First-principles data

Ti (space group R-3m), -1.6% uniaxial strain along [1-100]
functional: TM
electronic density of states near the Fermi level (within about 0.2 eV): 1.190 states/eV per atom
Fermi velocity averaged over the Fermi surface: 2.739 10⁵ m/s